First-principles data

When C–O bond scission in CO* to give C* and O* on Ru(0001) at a precoverage of 11.8 F/nm² (1.02 nm² cell) is calculated with rev-vdW-DF2 (remark: the barrier may be far too high, as the path may not begin at the reactant's lowest pose), the C-O distance in the transition state (breaking bond) is 1.92 Å, the magnitude of the transition state's imaginary frequency (rigid slab) is 416 cm-1, the net Bader charge on the adsorbate in the transition state is -0.90 e and the zero-point correction to the forward barrier is -0.07 eV.
When O atom transfer from adsorbed CH3O to the Si-terminated Mo5Si3(110) surface, leaving CH3* is calculated with rev-vdW-DF2, the C-O distance in the transition state (breaking bond) is 2.24 Å, the magnitude of the transition state's imaginary frequency (rigid slab) is 254 cm-1, the net Bader charge on the adsorbate in the transition state is -1.14 e and the zero-point correction to the forward barrier is -0.16 eV.
When the formation of CH2CCHCCH* and O* from CH2C(O)CHCCH* on the Al/Ir-terminated IrAl(110) slab with Al preadsorbed at an areal density of 11.7 nm⁻² (1.02 nm² cell) is calculated with rev-vdW-DF2, the C-O distance in the transition state (breaking bond) is 1.97 Å, the magnitude of the transition state's imaginary frequency (rigid slab) is 442 cm-1, the net Bader charge on the adsorbate in the transition state is -3.28 e and the zero-point correction to the forward barrier is -0.09 eV.